low-density a-InGaZnO4 model with ρ = 5.24 g·cm⁻³, In atom (neighbours O at 2.01, 2.05 and 2.08 Å; nearest metal In at 3.11 Å; 1.6 Å from the defect) at an O vacancy (charge +1; the missing O was bonded to 3 In and 1 Zn; nearest metals In at 1.6 Å, In at 2.0 Å, In at 2.8 Å, Zn at 2.8 Å and Zn at 3.3 Å) by HSE06 on r²SCAN geometries (remark: not checked against measurements; a learned potential made the glass; this method's Ga and In couplings were 30 to 70% too small in two measured radicals; the isotropic part lacks core polarization; this form is never the stable one in HSE06) => Fermi contact term for ¹¹⁵In 1426 MHz, principal hyperfine parameter Aii of ¹¹⁵In (smallest in magnitude) 1342 MHz, A_mid(¹¹⁵In) (hyperfine principal value of intermediate magnitude) 1346 MHz, principal hyperfine parameter Aii of ¹¹⁵In (largest in magnitude) 1592 MHz
Gd–Ti co-doped polar o-phase Hf0.5Zr0.5O2 (Pca2_1) with Gd on 6.25% and Ti on 3.12% of cation sites, compensated by vacancies on 1.56% of O sites, stress-free, single Zr15Hf14Gd2TiO63 special quasirandom structure, collective polarization reversal through the nonpolar tetragonal intermediate by r²SCAN+rVV10 (remark: this method missed its lab check; real films switch at far lower fields) => intrinsic switching field from the maximum slope of the energy path, forward 9.1 MV/cm, ideal coercive field from the steepest point of the switching energy profile, backward 9.1 MV/cm
one Cr atom on free-standing monolayer 1H-MoS2 with a 21.8° tilt boundary of pentagons and heptagons, with S-S bonds by HSE06+rVV10 on r²SCAN+rVV10 geometries (remark: not checked against measurements; assumes that the spin changes freely; leaving the opening costs more) => through-sheet diffusion barrier from the deepest site 1.42 eV
O-vacancy defect in a-In-Ga-Zn-O of metal composition In:Ga:Zn = 5:1:3 (atomic) by HSE06 (remark: a learned potential made the glass; not checked against measurements; the RPA puts such levels lower in energy; leaves out sites that trap nothing; some of its traps are shallow in r2SCAN, and may ionise in a larger cell) => standard deviation of the (+2/0) charge transition level over sites 0.22 eV, σ of ε(+2/0) over sites, after any downhill hop at each charge 0.25 eV, std. dev. over sites of the (+2/0) charge-state transition level, both charges at a fixed site 0.23 eV
amorphous In-Ga-Zn oxide (In:Ga:Zn = 1:1:4), Zn atom (bonded to 4 O at 1.96 to 1.99 Å), defect-free, quenched sample 3 by r2SCAN (remark: such values missed their lab check; a learned potential made the glass) => zinc-67 quadrupolar coupling C_Q 14.1 MHz, electric-field-gradient (EFG) asymmetry η 0.70
an isolated pair of neutral V and Cs atoms, lowest electronic state found, relative to the separate atoms by scalar-relativistic ωB97M-V (remark: not checked against measurements) => interaction potential at an internuclear distance of 0.3 Å 7973.8 eV, interaction potential at an internuclear distance of 0.35 Å 5395.7 eV, interaction potential at an internuclear distance of 0.4 Å 3807.6 eV, interaction potential at an internuclear distance of 0.45 Å 2762.2 eV, interaction potential at an internuclear distance of 0.5 Å 2012.7 eV, interaction potential at an internuclear distance of 0.6 Å 1097.6 eV
clean Ru(0001) surface, reaction Ru(chd)(CO)3 → C9H7O3Ru* + H* (by C-H scission; Ru(chd)(CO)3 = tricarbonyl(1,3-cyclohexadiene)ruthenium) at a full inhibitor layer of ethanol (bound by EtOH → C2H5O* + ½ H2; 5.7 per nm²), less one molecule per cell,, 1.57 nm² supercell by r²SCAN+rVV10 (remark: an unconfirmed saddle; the inhibitors move aside, over an unknown barrier) => Bader partial charge on the reacting Ru atom in the transition-state structure 0.04 e, Bader partial charge on the reacting C atom in the transition-state structure -0.22 e, Bader partial charge on the reacting H atom in the transition-state structure 0.02 e
gas-phase dissociation Co(CO)(NO)(CNMe) → Co(NO)(CNMe) + CO, CNMe: methyl isocyanide by PBE0-D3(BJ)//ωB97X-D3(BJ) (remark: not checked against measurements) => 0 K bond dissociation energy 1.48 eV
BPSG with an atomic ratio B:P:Si = 3:2:14 (modeled as Si28B6P4O75), reaction Si-O + H2O → Si-OH + H-O of one molecule with one Si-O bond, single typical site: bond length 1.61 Å, Si under attack with 4 O neighbors, departing O with 2 Si neighbors and a bond angle of 144° by r²SCAN+rVV10 (remark: the glass is a bond-switching model; other bonds change too) => zero-point energy correction to the pre-reaction complex energy (relative to the free gas and the empty glass) 0.13 eV
the reaction CH3O* → HCHO* + H* on Ni/Si-terminated NiSi(010) (axes b < a < c) by RPBE//rev-vdW-DF2 (remark: not checked against measurements) => reaction energy for separately adsorbed reactants and products -0.12 eV
a-GaZnO (Ga:Zn = 1:1), Zn atom (bonded to 4 O; 3.02 Å from the defect) at an O vacancy holding one H (charge +1; as H on metal; the missing O was bonded to 2 Ga and 2 Zn; nearest metals Zn at 1.8 Å, Zn at 2.0 Å, Ga at 2.5 Å, Zn at 3.0 Å and Ga at 3.0 Å) by r2SCAN (remark: such values missed their lab check; a learned potential made the glass) => zinc-67 quadrupolar coupling C_Q 24.8 MHz, electric-field-gradient (EFG) asymmetry η 0.35
a Si dangling bond (backed by three Si) near the interface of HfO2 on Si(001), 0.6 Å into the Si from interface 1, the upper (001) face of Si against HfO2, total charge +1, reaction: among the atoms of Si-H + H on an anion, a step that breaks Si-H and O-H and forms Si-H and O-H by HSE06 + transition-state theory with a kT/h prefactor (remark: one path at one site in one model; a more direct path may be much lower; the end differs between HSE06 and r2SCAN; this method missed its lab check) => log10 of the ZPE-corrected reverse rate constant in s⁻¹ at 125 °C -5.4, log10 of the ZPE-corrected reverse rate constant in s⁻¹ at 400 °C 2.3